{"formula": "H3O⁺-mediated Ti–O bond hydrolysis in Ti(OH)3–OTi(OH)3 (TiO2 cluster model) in aqueous solution", "case": "hydrolytic pathway, 1 M etchant, 2 added explicit waters", "xc": "ωB97M-V/C-PCM//B3LYP-D4", "remark": "this method missed its lab check; the change with temperature is unreliable; the metal has fewer neighbors than in many solids, so may react far more easily than its film; the metal may hold too few waters; ωB97M-V's barriers on metals are below measured ones; forms with a further bridge, which can be much lower, were left out", "log₁₀(k_TST/s⁻¹) per bond (80 °C, [etchant] = 1 M)": 7.7, "log₁₀(k_TST/s⁻¹) per bond (160 °C, [etchant] = 1 M)": 8.8}
{"formula": "aqueous cleavage of the Si-N bond of Si(NH2)2(OH)-NH2 (a cluster model of silicon nitride) by the HO2⁻ anion with its O-O bond intact", "case": "3 extra explicit H2O, [etchant] = 1 M, associative pathway", "xc": "LC-ωPBE-D3(BJ)/SMD//B3LYP-D4", "remark": "this method missed its lab check; the change with temperature is unreliable; ωB97M-V's Si-N barriers are far below those from measured etch rates", "log₁₀(k_TST/s⁻¹) per bond (80 °C, [etchant] = 1 M)": 5.4}
{"formula": "reaction in which H2SO5 oxidises the Ge–Ge bond of the germanium model fragment GeH2(OH)-GeH3 in an aqueous medium", "case": "3 extra waters included explicitly, relative to the preassociated etchant at 1 M, multistep oxidation path", "xc": "r2SCAN-D4/SMD//B3LYP-D4", "remark": "this method missed its lab check; the change with temperature is unreliable; B3LYP-D4 and ωB97M-V disagree, so the saddle may be misplaced; ωB97M-V's barriers for Ge and SiGe are far above those from measured etch rates", "log10 of the Eyring rate constant per bond (s⁻¹) at 80 °C and 1 M preassociated etchant": 2.8, "log10 of the Eyring rate constant per bond (s⁻¹) at 130 °C and 1 M preassociated etchant": 3.0}
{"formula": "the aqueous cleavage of the Si-Si bond of SiHF-Si on an edge of a ten-atom cage cut from silicon and capped with H, as on a (100) face (a cluster model of silicon) by NH2O⁻", "case": "3 further explicit waters, etchant at 1 mol/L, associative path", "xc": "PBE0-D3(BJ)/SMD//B3LYP-D4", "remark": "this method missed its lab check; the change with temperature is unreliable; another path, with a much lower barrier, may be taken instead", "log₁₀(k_TST/s⁻¹) per bond (80 °C, [etchant] = 1 M)": 5.8}
{"formula": "aqueous GaCl2(H2O)-NHGa(OH)2(H2O) + HF2⁻ reaction (Ga–N cleavage, GaN cluster model)", "case": "microsolvated by 3 extra waters, 1 mol/L etchant, metal binds the entering ligand first", "xc": "r2SCAN-D4/SMD//B3LYP-D4", "remark": "this method missed its lab check; the change with temperature is unreliable; the metal has fewer neighbors than in many solids, so may react far more easily than its film; the metal may hold too few waters; ωB97M-V's barriers on metals are below measured ones; forms with a further bridge, which can be much lower, were left out", "log₁₀(k_TST/s⁻¹) per bond (80 °C, [etchant] = 1 M)": 4.8}
{"formula": "rupture of the Si–N linkage of Si(NH2)3–NH2 (a molecular model of silicon nitride) on reaction with the F⁻ ion in water", "case": "4 extra explicit H2O, [etchant] = 1 M, associative pathway", "xc": "LC-ωPBE-D3(BJ)/SMD//B3LYP-D4", "remark": "this method missed its lab check; the change with temperature is unreliable; ωB97M-V's Si-N barriers are far below those from measured etch rates", "log₁₀(k_TST/s⁻¹) per bond (80 °C, [etchant] = 1 M)": 2.7}
{"formula": "the aqueous cleavage of the Si-O bond of Si(OH)F2-OSiH3 (a cluster model of SiO2) by HF with H3PO4", "case": "3 further explicit waters, etchant at 1 mol/L, its parts already together, associative path", "xc": "LC-ωPBE-D3(BJ)/SMD//B3LYP-D4", "remark": "this method missed its lab check; the change with temperature is unreliable", "log10 of the Eyring rate constant per bond (s⁻¹) at 80 °C and 1 M preassociated etchant": 5.1, "log10 of the Eyring rate constant per bond (s⁻¹) at 160 °C and 1 M preassociated etchant": 4.5}
{"formula": "acidic hydrolysis of GeH3-H with H3O⁺ in aqueous solution (Ge–H bond scission)", "case": "with 3 extra water molecules treated explicitly, 1 mol L⁻¹ etchant, direct pathway involving no adduct", "xc": "ωB97M-V/C-PCM//B3LYP-D4", "remark": "this method missed its lab check; the change with temperature is unreliable; ωB97M-V's barriers for Ge and SiGe are far above those from measured etch rates", "log₁₀(k_TST/s⁻¹) per bond (80 °C, [etchant] = 1 M)": -10.2, "log₁₀(k_TST/s⁻¹) per bond (160 °C, [etchant] = 1 M)": -7.2}
{"formula": "Si-N bond scission by aqueous H3PO4 in SiF3-N(SiH3)2 (a model cluster for Si3N4)", "case": "microsolvated with 1 extra H2O, 1 mol·L⁻¹ etchant, associative (via adduct)", "xc": "r2SCAN-D4/SMD//B3LYP-D4", "remark": "this method missed its lab check; the change with temperature is unreliable; ωB97M-V's Si-N barriers are far below those from measured etch rates", "log₁₀(k_TST/s⁻¹) per bond (80 °C, [etchant] = 1 M)": 6.4, "log₁₀(k_TST/s⁻¹) per bond (160 °C, [etchant] = 1 M)": 5.6}
{"formula": "the aqueous cleavage of the Si-N bond of Si(NHSiH3)F2-NHSiH3 (a cluster model of silicon nitride) by water (helped by NH3)", "case": "3 further explicit waters, etchant at 1 mol/L, associative path", "xc": "LC-ωPBE-D3(BJ)/SMD//B3LYP-D4", "remark": "this method missed its lab check; the change with temperature is unreliable; ωB97M-V's Si-N barriers are far below those from measured etch rates", "log₁₀(k_TST/s⁻¹) per bond (80 °C, [etchant] = 1 M)": 5.1}
{"formula": "OH⁻-mediated Si–N bond breaking in the SiF3-NHSiH3 cluster model of silicon nitride in water", "case": "microsolvated with 1 extra H2O, 1 mol·L⁻¹ etchant, associative (via adduct)", "xc": "r2SCAN-D4/SMD//B3LYP-D4", "remark": "this method missed its lab check; the change with temperature is unreliable; with so few waters the barrier may be far off; ωB97M-V's Si-N barriers are far below those from measured etch rates", "log₁₀(k_TST/s⁻¹) per bond (80 °C, [etchant] = 1 M)": 3.8}
{"formula": "Si–H hydrolysis step for Si(SiH3)(OH)2-H in water, facilitated by H3PO4 (silicon cluster model)", "case": "3 extra explicit H2O, [etchant] = 1 M, associative pathway", "xc": "r2SCAN-D4/SMD//B3LYP-D4", "remark": "this method missed its lab check; the change with temperature is unreliable", "log₁₀(k_TST/s⁻¹) per bond (80 °C, [etchant] = 1 M)": 0.4, "log₁₀(k_TST/s⁻¹) per bond (160 °C, [etchant] = 1 M)": 0.8}
{"formula": "H3O⁺-mediated W–O bond hydrolysis in WO2(OH)–OWO2OH (WO3 cluster model) in aqueous solution", "case": "hydrolytic pathway, 1 M etchant, 6 added explicit waters", "xc": "PBE0-D3(BJ)/SMD//B3LYP-D4", "remark": "this method missed its lab check; the change with temperature is unreliable; the metal has fewer neighbors than in many solids, so may react far more easily than its film; the metal may hold too few waters; ωB97M-V's barriers on metals are below measured ones; forms with a further bridge, which can be much lower, were left out", "log₁₀(k_TST/s⁻¹) per bond (80 °C, [etchant] = 1 M)": 5.4, "log₁₀(k_TST/s⁻¹) per bond (160 °C, [etchant] = 1 M)": 6.8}
{"formula": "aqueous HF-mediated cleavage of B-O in [B(OH)3-OSiH3]⁻, a cluster mimicking borosilicate glass", "case": "3 additional explicit water molecules, 1 M etchant, dissociative pathway", "xc": "DLPNO-CCSD(T)/CBS//B3LYP-D4 plus ωB97M-V/SMD solvation", "remark": "this method missed its lab check; the change with temperature is unreliable", "log₁₀(k_TST/s⁻¹) per bond (80 °C, [etchant] = 1 M)": 7.5}
{"formula": "aqueous-phase Ti–O bond scission by HF + H3O⁺ in the TiO2 model cluster Ti(OH)2F-OTi(OH)3", "case": "3 more waters included explicitly, 1 mol dm⁻³ etchant with its components already associated, metal first takes up the new ligand", "xc": "ωB97M-V/C-PCM//B3LYP-D4", "remark": "this method missed its lab check; the change with temperature is unreliable; the metal has fewer neighbors than in many solids, so may react far more easily than its film; the metal may hold too few waters; ωB97M-V's barriers on metals are below measured ones; forms with a further bridge, which can be much lower, were left out", "log10 of the Eyring rate constant per bond (s⁻¹) at 80 °C and 1 M preassociated etchant": 1.6}
{"formula": "Si–O bond cleavage in Si(OH)3-OSn(OH)3 (tin silicate cluster model) by OH⁻ in aqueous solution", "case": "3 extra explicit H2O, [etchant] = 1 M, associative pathway", "xc": "ωB97M-V/C-PCM//B3LYP-D4", "remark": "this method missed its lab check; the change with temperature is unreliable; the metal has fewer neighbors than in many solids, so may react far more easily than its film; the metal may hold too few waters; forms with a further bridge, which can be much lower, were left out", "log₁₀(k_TST/s⁻¹) per bond (80 °C, [etchant] = 1 M)": 1.9}